TiTaMg$_{2}$ (No. 123) by DFT-r2SCAN → total magnetic moment per atom 0.28 Bohr magnetons per atom
praseodymium copper boride (PrCu₂B₂) (Fmmm) by PBEsol+SOC → total magnetic moment per atom 0.34 Bohr magnetons per atom
CrRh4 (I4/m), +1% uniaxial strain along [100], other dimensions held by rev-vdW-DF2 → total magnetic moment per atom 0.32 Bohr magnetons per atom
CrGa (No. 63) by PBEsol+SOC → total magnetic moment per atom 0.41 Bohr magnetons per atom
CoNiHg$_{2}$ (No. 123) by DFT-HSE06 (remark: not the ground state) → total magnetic moment per atom 0.61 Bohr magnetons per atom
manganese tetrathiomolybdate (No. 10) by DFT-HSE06 → total magnetic moment per atom 0.81 Bohr magnetons per atom
RbNa$_{2}$Ce$_{3}$S$_{6}$ (No. 12) by DFT-HSE06 → total magnetic moment per atom 0.25 Bohr magnetons per atom
ZrNi$_{3}$Si$_{2}$ (No. 191) by HISS → total magnetic moment per atom 0.30 Bohr magnetons per atom
CoV$_{2}$S$_{6}$ (No. 12), constrained to the MnV$_{2}$S$_{6}$ lattice by MVS → total magnetic moment per atom 0.12 Bohr magnetons per atom
VRhSb (No. 216), under 2.5 GPa pressure by DFT-r2SCAN → total magnetic moment per atom 0.33 Bohr magnetons per atom
Mn$_{5}$SSe$_{3}$Te (No. 160), constrained to the Zn$_{5}$SSe$_{3}$Te lattice by DFT-HSE06 → total magnetic moment per atom 2.50 Bohr magnetons per atom
Ba$_{2}$CoZnO$_{2}$Se$_{2}$ (No. 156) by DFT-PBEsol (remark: not the ground state) → total magnetic moment per atom 0.37 Bohr magnetons per atom